First-principles data

compound & case & functional & ²⁷Al quadrupolar coupling constant [MHz] & local spin population from Voronoi analysis [electrons] \\
\hline
wurtzite aluminum nitride & substitutional Li impurity at the Al site next to a substitutional Y impurity at the Al site (Li$_{\mathrm{Al}}$–Y$_{\mathrm{Al}}$), charge -1, spin 1/2, about Cs symmetry, nucleus: Al with 4 N at 1.87 to 1.90 Å, 3.09 Å from the atom with the most spin & r2SCAN on HSE06 geometries & -1.69 & -0.001 \\
α-alumina & substitutional Hf impurity at the Al site next to a substitutional Hf impurity at the Al site (Hf$_{\mathrm{Al}}$–Hf$_{\mathrm{Al}}$), charge -1, spin 1/2, about Ci symmetry, nucleus: Al with 6 O at 1.85 to 1.99 Å, 3.57 Å from the atom with the most spin, mean of 2 alike & r2SCAN on HSE06 geometries & -3.96 & 0.002 \\